First-principles data

Q: What does r2SCAN give for Ge2 Na1 Pt5 [Immm, no. 71]?
A: The unscreened plasma energy of free electrons is 4.40 eV, the least unscreened plasma energy over polarisations is 3.83 eV, the lowest plasmon is 15.32 eV, the plasmonic quality −ε1/ε2 at 633 nm is 0.10, the sunlight absorbed by an opaque piece is 41 % and the daylight through a 10 nm film is 22 %.

Task: estimate the r2SCAN result for Al1 Ba2 Ga7 [P-4m2, no. 115].
Answer: unscreened plasma energy of free electrons 3.85 eV, least unscreened plasma energy over polarisations 2.42 eV, lowest plasmon 12.12 eV, sunlight absorbed by an opaque piece 39 %, daylight through a 10 nm film 15 % and width of hyperbolic range 0.00 eV

Task: estimate the r2SCAN result for Ca2Rh3CuGe4 [P-4m2].
Answer: unscreened plasma energy of free electrons 4.38 eV, least unscreened plasma energy over polarisations 3.02 eV, lowest plasmon 15.81 eV, plasmonic quality −ε1/ε2 at 633 nm 1.3, sunlight absorbed by an opaque piece 32 % and daylight through a 10 nm film 45 %

Q: What does r2SCAN give for Cr1 Ru1 V2 [Fm-3m, no. 225]?
A: The unscreened plasma energy of free electrons is 4.34 eV, the lowest plasmon is 10.55 eV, the sunlight absorbed by an opaque piece is 38 %, the daylight through a 10 nm film is 10 % and the mean interband ε2 from 800 to 2500 nm is 45.

Task: estimate the r2SCAN result for Cu1 La1 Rh1 Si2 [I-4m2, no. 119].
Answer: unscreened plasma energy of free electrons 4.60 eV, least unscreened plasma energy over polarisations 4.02 eV, lowest plasmon 15.20 eV, sunlight absorbed by an opaque piece 44 %, daylight through a 10 nm film 39 % and width of hyperbolic range 0.00 eV

Q: What does r2SCAN give for Nb1 Rh1 [Pmma, no. 51]?
A: The unscreened plasma energy of free electrons is 5.48 eV, the least unscreened plasma energy over polarisations is 4.41 eV, the lowest plasmon is 10.11 eV, the plasmonic quality −ε1/ε2 at 633 nm is 0.11, the sunlight absorbed by an opaque piece is 33 % and the daylight through a 10 nm film is 15 %.

Q: What does r2SCAN give for Al4 Ba2 Ga1 Si3 [P-4m2, no. 115]?
A: The unscreened plasma energy of free electrons is 5.03 eV, the least unscreened plasma energy over polarisations is 1.52 eV, the lowest plasmon is 12.60 eV, the sunlight absorbed by an opaque piece is 40 %, the daylight through a 10 nm film is 19 % and the width of hyperbolic range is 0.21 eV.

Task: estimate the r2SCAN result for lutetium (Lu) [R-3m, no. 166].
Answer: unscreened plasma energy of free electrons 3.01 eV, least unscreened plasma energy over polarisations 1.91 eV, lowest plasmon 13.46 eV, plasmonic quality −ε1/ε2 at 633 nm 0.04, sunlight absorbed by an opaque piece 46 % and daylight through a 10 nm film 27 %

Q: What does r2SCAN+rVV10 give for Bi2 Pd4 Sr3 [C2/m, no. 12]?
A: The unscreened plasma energy of free electrons is 2.94 eV, the least unscreened plasma energy over polarisations is 0.41 eV, the lowest plasmon is 10.53 eV, the plasmonic quality −ε1/ε2 at 633 nm is 0.09, the sunlight absorbed by an opaque piece is 49 % and the daylight through a 10 nm film is 35 %.

Q: What does r2SCAN give for Ag9In2Bi [P4/mmm]?
A: The unscreened plasma energy of free electrons is 6.60 eV, the least unscreened plasma energy over polarisations is 5.79 eV, the plasmonic quality −ε1/ε2 at 633 nm is 1.7, the sunlight absorbed by an opaque piece is 20 %, the daylight through a 10 nm film is 31 % and the width of hyperbolic range is 0.00 eV.

Q: What does r2SCAN give for Ca2 Cu1 Pt2 [C2/c, no. 15]?
A: The unscreened plasma energy of free electrons is 3.66 eV, the least unscreened plasma energy over polarisations is 3.28 eV, the sunlight absorbed by an opaque piece is 48 %, the daylight through a 10 nm film is 34 %, the width of hyperbolic range is 0.00 eV and the mean interband ε2 from 800 to 2500 nm is 26.

Q: What does r2SCAN give for Al2 Ca1 La4 [R-3m, no. 166]?
A: The unscreened plasma energy of free electrons is 2.54 eV, the least unscreened plasma energy over polarisations is 2.34 eV, the lowest plasmon is 11.21 eV, the plasmonic quality −ε1/ε2 at 633 nm is 0.18, the sunlight absorbed by an opaque piece is 40 % and the daylight through a 10 nm film is 22 %.

Task: estimate the r2SCAN result for Au7 Cu1 Ga2 Sb2 [I4/mmm, no. 139].
Answer: unscreened plasma energy of free electrons 5.85 eV, least unscreened plasma energy over polarisations 3.03 eV, plasmonic quality −ε1/ε2 at 633 nm 1.2, sunlight absorbed by an opaque piece 22 %, daylight through a 10 nm film 26 % and width of hyperbolic range 0.00 eV

Q: What does r2SCAN give for Bi1 Zr2 [Cmcm, no. 63]?
A: The unscreened plasma energy of free electrons is 3.07 eV, the least unscreened plasma energy over polarisations is 2.99 eV, the lowest plasmon is 16.85 eV, the sunlight absorbed by an opaque piece is 46 %, the daylight through a 10 nm film is 25 % and the width of hyperbolic range is 0.00 eV.

Task: estimate the r2SCAN result for Al7 La1 Ni5 [Imm2, no. 44].
Answer: unscreened plasma energy of free electrons 2.43 eV, least unscreened plasma energy over polarisations 1.86 eV, lowest plasmon 15.69 eV, plasmonic quality −ε1/ε2 at 633 nm 0.00, sunlight absorbed by an opaque piece 41 % and daylight through a 10 nm film 26 %

Q: What does r2SCAN give for Mg3 Pt2 Y1 [C2/m, no. 12]?
A: The unscreened plasma energy of free electrons is 4.03 eV, the least unscreened plasma energy over polarisations is 3.06 eV, the lowest plasmon is 11.39 eV, the plasmonic quality −ε1/ε2 at 633 nm is 0.62, the sunlight absorbed by an opaque piece is 33 % and the daylight through a 10 nm film is 33 %.

Q: What does r2SCAN give for AuSb2P [Cm]?
A: The unscreened plasma energy of free electrons is 6.84 eV, the least unscreened plasma energy over polarisations is 5.95 eV, the lowest plasmon is 16.14 eV, the plasmonic quality −ε1/ε2 at 633 nm is 0.52, the sunlight absorbed by an opaque piece is 30 % and the daylight through a 10 nm film is 18 %.

Q: What does r2SCAN give for HfTa3Ni2 [Fmm2]?
A: The unscreened plasma energy of free electrons is 3.60 eV, the least unscreened plasma energy over polarisations is 3.30 eV, the lowest plasmon is 19.74 eV, the plasmonic quality −ε1/ε2 at 633 nm is 0.20, the sunlight absorbed by an opaque piece is 37 % and the daylight through a 10 nm film is 20 %.

Q: What does r2SCAN give for Mg5 Pd2 Sc1 [Immm, no. 71]?
A: The unscreened plasma energy of free electrons is 5.18 eV, the least unscreened plasma energy over polarisations is 5.13 eV, the lowest plasmon is 11.10 eV, the plasmonic quality −ε1/ε2 at 633 nm is 1.0, the sunlight absorbed by an opaque piece is 26 % and the daylight through a 10 nm film is 32 %.

Task: estimate the r2SCAN result for P1 S3 Se4 Y8 [R-3m, no. 166].
Answer: unscreened plasma energy of free electrons 3.76 eV, least unscreened plasma energy over polarisations 2.90 eV, lowest plasmon 2.57 eV, width of clear window above plasmon 0.00 eV, plasmonic quality −ε1/ε2 at 633 nm 1.1 and sunlight absorbed by an opaque piece 41 %

Q: What does r2SCAN give for Ca2AuSn2 [C2/m]?
A: The unscreened plasma energy of free electrons is 3.32 eV, the least unscreened plasma energy over polarisations is 2.53 eV, the lowest plasmon is 12.27 eV, the sunlight absorbed by an opaque piece is 51 %, the daylight through a 10 nm film is 24 % and the width of hyperbolic range is 0.11 eV.

Q: What does r2SCAN give for Ag2 Ba4 Rh1 [C2/m, no. 12]?
A: The unscreened plasma energy of free electrons is 2.20 eV, the least unscreened plasma energy over polarisations is 1.81 eV, the lowest plasmon is 4.73 eV, the width of clear window above plasmon is 0.00 eV, the plasmonic quality −ε1/ε2 at 633 nm is 0.05 and the sunlight absorbed by an opaque piece is 49 %.

Task: estimate the r2SCAN result for Fe1 Ir1 Ni1 Ti1 [Pmmm, no. 47].
Answer: unscreened plasma energy of free electrons 4.61 eV, least unscreened plasma energy over polarisations 4.27 eV, lowest plasmon 13.15 eV, sunlight absorbed by an opaque piece 39 %, daylight through a 10 nm film 8 % and width of hyperbolic range 0.00 eV

Q: What does r2SCAN give for Bi3 S1 Zr5 [P63/mcm, no. 193]?
A: The unscreened plasma energy of free electrons is 2.74 eV, the least unscreened plasma energy over polarisations is 2.24 eV, the lowest plasmon is 17.49 eV, the plasmonic quality −ε1/ε2 at 633 nm is 0.16, the sunlight absorbed by an opaque piece is 43 % and the daylight through a 10 nm film is 28 %.

Q: What does r2SCAN give for Ir3 Pt1 Zr4 [Pm, no. 6]?
A: The unscreened plasma energy of free electrons is 3.42 eV, the least unscreened plasma energy over polarisations is 3.09 eV, the lowest plasmon is 13.71 eV, the sunlight absorbed by an opaque piece is 45 %, the daylight through a 10 nm film is 22 % and the width of hyperbolic range is 0.00 eV.

Task: estimate the r2SCAN+rVV10 result for Bi1 La6 P2 Te3 [C2/m, no. 12].
Answer: unscreened plasma energy of free electrons 2.38 eV, least unscreened plasma energy over polarisations 1.99 eV, lowest plasmon 1.34 eV, width of clear window above plasmon 0.00 eV, sunlight absorbed by an opaque piece 64 % and daylight through a 10 nm film 58 %

Q: What does r2SCAN give for Ca1 Cu1 Mg2 [P4/nmm, no. 129]?
A: The unscreened plasma energy of free electrons is 5.64 eV, the lowest plasmon is 10.41 eV, the plasmonic quality −ε1/ε2 at 633 nm is 1.8, the sunlight absorbed by an opaque piece is 19 %, the daylight through a 10 nm film is 38 % and the width of hyperbolic range is 0.00 eV.

Q: What does r2SCAN+rVV10 give for La5 Sn1 Te4 [I4/m, no. 87]?
A: The unscreened plasma energy of free electrons is 3.78 eV, the least unscreened plasma energy over polarisations is 3.61 eV, the lowest plasmon is 1.19 eV, the width of clear window above plasmon is 0.00 eV, the sunlight absorbed by an opaque piece is 61 % and the daylight through a 10 nm film is 51 %.

Q: What does r2SCAN give for In4 Mg1 Pt1 [I4/mcm, no. 140]?
A: The unscreened plasma energy of free electrons is 4.94 eV, the least unscreened plasma energy over polarisations is 4.06 eV, the lowest plasmon is 12.15 eV, the plasmonic quality −ε1/ε2 at 633 nm is 0.16, the sunlight absorbed by an opaque piece is 32 % and the daylight through a 10 nm film is 14 %.

Q: What does r2SCAN+rVV10 give for Bi1 Te1 Zr3 [P21/m, no. 11]?
A: The unscreened plasma energy of free electrons is 2.57 eV, the least unscreened plasma energy over polarisations is 2.39 eV, the lowest plasmon is 17.17 eV, the sunlight absorbed by an opaque piece is 49 %, the daylight through a 10 nm film is 30 % and the width of hyperbolic range is 0.00 eV.

Task: estimate the r2SCAN result for SrMg2Cu9 [P63/mmc].
Answer: unscreened plasma energy of free electrons 4.74 eV, least unscreened plasma energy over polarisations 3.90 eV, lowest plasmon 9.41 eV, plasmonic quality −ε1/ε2 at 633 nm 1.4, sunlight absorbed by an opaque piece 23 % and daylight through a 10 nm film 37 %

Q: What does r2SCAN give for Hg1 In4 Zr5 [P4/mmm, no. 123]?
A: The unscreened plasma energy of free electrons is 4.42 eV, the least unscreened plasma energy over polarisations is 2.94 eV, the lowest plasmon is 14.30 eV, the sunlight absorbed by an opaque piece is 46 %, the daylight through a 10 nm film is 29 % and the width of hyperbolic range is 0.00 eV.